Q: What does MACE-MPA-0 (machine-learned potential) give for the (001) facet of CaNiIn2 [Cmcm] (15.0 Å thick film)?
A: The surface energy is 0.93 J/m².

Task: estimate the HSE06 result for the (100) facet of Hf2TiNbN4 [I-4m2] (8.8 Å thick film) (remark: doubtful).
Answer: vacuum work function 2.36 eV

Task: estimate the PBEsol result for the Li_Al defect in AlB2 (aluminium diboride) [P6/mmm] (substituted fraction x = 1/24).
Answer: density of states within about 0.4 eV of the Fermi energy 0.117 states/eV per atom

Task: estimate the r2SCAN result for the (10-11) facet of BaMg3 [P63/mmc] (8.2 Å thick film).
Answer: mean nearest-neighbour (NN) spacing 3.191 Å, distance between the top and bottom atomic planes of the slab 6.345 Å and closest atom–atom distance 2.947 Å

Task: estimate the HSE06 result for the Rh_Zr defect in c-trizirconium tetranitride [I-43d] (16.7% Rh-doped).
Answer: theoretical electronic gap between occupied and empty levels 0.678 eV, total spin magnetic moment of the cell 1 μ_B and max. atomic spin moment m_s 0.516 μ_B

Task: estimate the LAK result for Zr2Ir6B [Fm-3m] (remark: doubtful: it includes the strain energy of another functional's geometry).
Answer: formation energy per atom -0.91 eV/atom

Q: What does PBEsol give for the (10-11) facet of Ca3N2 (tricalcium dinitride) [P-3m1] (14.8 Å thick film)?
A: The CBM depth below vacuum is 1.49 eV.

Task: estimate the PBEsol result for V2CoNiSi2 [R-3m] (remark: without LO-TO splitting).
Answer: highest optical phonon frequency at Γ 356 cm⁻¹

Task: estimate the r2SCAN result for a slab model of the (001) surface of Sc2N (thickness ~7 Å, Al replacing the outermost Sc atoms).
Answer: density of states within about 0.2 eV of the Fermi energy 0.283 states/eV per atom

Q: What does PBEsol+DMFT give for the Mo_Al defect in rhombohedral lanthanum aluminium oxide [R-3c] (substituted fraction x = 1/8)?
A: The largest long-lived d-shell local moment in the paramagnetic state is 2.628 μ_B and the largest instantaneous d-shell magnetic moment is 2.829 μ_B.

Task: estimate the HSE06 result for the (100) facet of Sn5Se5S [C2/m] (12.2 Å thick film) (remark: doubtful: it includes the strain energy of another functional's geometry).
Answer: surface energy 0.41 J/m²

Q: What does r2SCAN give for KV2Br2Cl4 [C2]?
A: The average distance from Cl to its 2 nearest neighbors is 2.421 Å and the average distance from Br to its 2 nearest neighbors is 2.611 Å.

Q: What does rev-vdW-DF2 give for the neutral B_i defect in LaAg6Al6 [C2/m] (supercell size: 26 atoms)?
A: The density of states within about 0.4 eV of the Fermi energy is 0.290 states/eV per atom.

Task: estimate the HSE06+D3 result for a sheet of ZrPt2S2Se4 [Cm] (2 layers) (remark: doubtful).
Answer: CBM depth below vacuum 4.66 eV

Q: What does PBEsol give for Cd2SnS2Se [P3m1]?
A: The G_VRH is 29.64 GPa, the VRH Young's modulus is 78.20 GPa, the elastic modulus C11 is 111.3 GPa, the elastic modulus C12 is 51.93 GPa, the elastic modulus C13 is 54.82 GPa and the elastic modulus C33 is 102.3 GPa.

Task: estimate the HSE06 result for Sc7BiTe2Se2 [P1] (dopants far apart) (remark: doubtful: it includes the strain energy of another functional's geometry).
Answer: pair interaction energy E_int (negative values indicate attraction) -2.313 eV

Q: What does HSE03 give for the (110) facet of CoPtZn2 [Fm-3m] (8.3 Å thick film)?
A: The net magnetization is 0.43 μ_B/atom.

Task: estimate the PBEsol result for the (11-20) surface of BaSrPdAl [R3m] (11.0 Å film).
Answer: density of states within about 0.2 eV of the Fermi energy 0.911 states/eV per atom

Q: What does PBEsol give for the (110) surface of ScNbO4 [C2/m] (7.4 Å film)?
A: The CBM depth below vacuum is 3.42 eV.

Q: What does LDA give for the (10-11) facet of Sc4HfAl2 [R-3m] (8.2 Å thick film) (remark: doubtful: it includes the strain energy of another functional's geometry)?
A: The surface energy is 1.66 J/m².

Task: estimate the SevenNet-0+D3(BJ) (machine-learned potential) result for K2SrZn2SeS3 [Cm].
Answer: G_VRH 13.09 GPa, VRH Young's modulus 33.99 GPa, highest Γ-point phonon frequency of the simulation cell 295.6 cm⁻¹, energy relative to the composition-weighted average of K2SrZn2S4 and K2SrZn2Se4 in their C2/m forms -1.572 meV per atom, ν_H 0.298 and aggregate compressional wave velocity V_P 3.634 km/s

Q: What does EAM (force field) give for the (110) facet of WPt5Cu4 [P4/mmm] (7.8 Å thick film)?
A: The surface energy is 2.38 J/m².

Task: estimate the HSE06 result for V substituting for Hg in stannite Cu2HgGeS4 [I-42m] (1 in 5) (remark: doubtful: it includes the strain energy of another functional's geometry).
Answer: energy of substitution -1.67 eV

Q: What does r²SCAN+rVV10 give for Ge2SbS3 [P-1]?
A: The density of states within about 0.4 eV of the Fermi energy is 0.185 states/eV per atom.